BP (F-43m) with 6.25% of the P atoms replaced by Si (2.7×10²¹ cm⁻³) (periodically doped with neutral impurities, r2SCAN cell parameters from before doping, excluding SOC) was studied in LAK on r²SCAN geometries (remark: the same calculation in HSE06 missed its lab check), where its calculated doped-minus-undoped band gap difference using the host-like band edges equals -0.141 eV.
Within HSE06 on r²SCAN geometries, rutile GeO<sub>2</sub> (P42/mnm) with Sb at 6.25% of the Ge positions and a dopant density of 2.2 × 10²¹ /cm³ (periodically doped with neutral impurities, r2SCAN cell parameters from before doping, excluding SOC) (remark: this method missed its lab check) is found to have a calculated doped-minus-undoped band gap difference using the host-like band edges of -0.260 eV.